Calculated properties

trigonal Hg₃STe₂ [P3m1], +0.75% uniaxial strain parallel to [0001]
functional: HSE06
calculated band gap: 0.0 eV

cubic BaMgPt₆O₈ [Pm3̄]
functional: LDA
remark: doubtful
density of states N(E) averaged over approximately EF ± 0.4 eV: 0.247 states/eV per atom